Simulation summary

At the HSE06 level, the complex formed by Sr incorporated on the Hf sublattice and Y incorporated on the Hf sublattice (SrHf–YHf) in ferroelectric orthorhombic HfO2 (lowest-energy configuration for each charge state) (remark: not checked against measurements) shows a lowest principal value of the elastic dipole (positive if it expands the crystal) (charge -1, Fermi level at the valence band top) of 23.1 eV, a middle principal value of the elastic dipole (positive if it expands the crystal) (charge -1, Fermi level at the valence band top) of 27.9 eV and a highest principal value of the elastic dipole (positive if it expands the crystal) (charge -1, Fermi level at the valence band top) of 33.7 eV.